Q: What does TM give for MgMnCo2 (P4/mmm) (biaxially strained by -1.5% in the (001) plane)?
A: The average volume per atom is 12 Å^3/atom.

Task: estimate the DFT-HSE06 result for SrZn (R-3m).
Answer: average volume per atom 36 Å^3/atom

Task: estimate the DFT-HSE06 result for Tl4InBr3I2 (C2/m).
Answer: calculated E_g^dir 2.484 eV

Q: What does DFT-PBEsol give for Sr2Sc2InGa (Imma)?
A: The longitudinal sound speed in the polycrystalline material is 3.858 km/s, the transverse elastic wave velocity in the polycrystal is 2.127 km/s and the Debye temperature (elastic) is 228.4 K.

Task: estimate the DFT-PBEsol result for CsNaMg2As2 (P4mm).
Answer: average volume per atom 28 Å^3/atom

Task: estimate the DFT-r2SCAN result for Zr2AuAl2 (P4/mbm).
Answer: lattice parameter a 6.592 Å, unit-cell parameter c 4.323 Å, ρ 7.660 g/cm³ and mean nearest-neighbor separation 2.672 Å

Task: estimate the DFT (LDA) result for Ti2N2O (I4/mmm).
Answer: C33 265.9 GPa, C44 29.04 GPa and Poisson's ratio from the Hill-averaged bulk and shear moduli 0.391

Task: estimate the DFT-PBEsol result for La2CP3 (Imm2).
Answer: density of states within about 0.2 eV of the Fermi energy 0.314 states/eV per atom